DFT results

- W₅Co in Cmmm, under uniaxial strain of -1.5% in the [100] direction: HSE06 (remark: doubtful) atomic volume 15 Å3/atom
- InGaMgO₄ in R3m, +1.6% isotropic strain within the (0001) plane: optB88-vdW (remark: doubtful) hole effective mass (harmonic mean over directions) 2.481 m0
- Ti₂V₃Cu in R3̄m: SevenNet-0 (machine-learned potential) Voigt–Reuss–Hill shear modulus 41.88 GPa, VRH-averaged elastic modulus E 115.0 GPa, elastic stiffness c11 217.1 GPa, elastic stiffness c12 143.7 GPa, elastic stiffness c13 101.9 GPa, elastic stiffness c33 235.6 GPa
- CoPd₃Ni₄ in I4/mmm: WC magnetization M 0.7 μB per atom
- Cr₄AgHgSe₈ in F4̄3m: HSE06 magnetization M 0.8 μB per atom
- Mg₂Y₃ in P4/mmm, under 1.5 GPa: HSE06 computed bandgap energy 0.0 eV
- Ta₂Sn in P6₃/mmc: HSE06 enthalpy of formation 0.1 eV per atom
- Se in C2221, -1% uniaxial strain along [010]: GW (G0W0 from r²SCAN) computed bandgap energy 1.7 eV [observed: unstrained Se (P3121): band gap 1.79 eV]
- Hf2ZrTiO8 in P-42m, +0.5% biaxial strain in the (001) plane: PBEsol lowest optical-branch frequency at the BZ center (negative for an imaginary mode) 102.1 1/cm, ε∞ (isotropic average) 5.646, directionally averaged long-wavelength refractive index 2.376, double refraction (ne − no) 0.001
- A15 V3Ga in Pm-3n, spins alternating (111) planes: PBEsol (remark: doubtful) highest spin moment of any atom 0.000 μB
- Nb₂Mo₃Se₁₀ in Cm: r²SCAN+D3(BJ) atomic volume 21 Å3/atom
- Mn₂Au₅Si in Pbam: PET-OMat-S (machine-learned potential) enthalpy of formation 0.0 eV per atom
- InGa₂P₂Sb in Imm2: r²SCAN maximum distance from Sb to its first-shell neighbors 2.752 Å
- BeCuGaSe₃ in Cc, +1% biaxial strain parallel to (001), zero out-of-plane strain: PBE0 computed minimum direct band gap 2.666 eV
- Pb₂MnNSb in P4/mmm: PBEsol (remark: not the ground state) magnetization M 0.7 μB per atom
- Co₃Cu₂Ni in C2/m: EAM (force field) (remark: without LO-TO splitting) highest optical phonon frequency at Γ 307 1/cm